DFT results

1. ordered Ta<sub>0.5</sub>Nb<sub>0.5</sub>CoAl<sub>2</sub> (P-4m2): GGA-PBEsol elastic stiffness constant C<sub>33</sub> 183.4 GPa, elastic stiffness constant C<sub>44</sub> 65.53 GPa, ν<sub>H</sub> 0.311, aggregate compressional wave velocity V<sub>P</sub> 5.448 km s⁻¹, aggregate shear-wave velocity V<sub>S</sub> 2.852 km s⁻¹, Debye temperature (elastic) 390.7 K
2. LuCuO<sub>2</sub> (R-3m): optPBE-vdW (remark: doubtful) directional harmonic mean hole mass ⟨1/m<sub>h</sub>*⟩⁻¹ 1.541 m_0
3. NbOBr<sub>2</sub> (C2): vdW-DF-cx computed smallest valence-to-conduction band gap at the same k-point 1.002 eV
4. C<sub>8</sub>H<sub>8</sub>BrNO<sub>2</sub> (P2<sub>1</sub>), under +4.5% shear between [100] and [010]: r²SCAN (remark: doubtful) electron band mass 5.48 m_0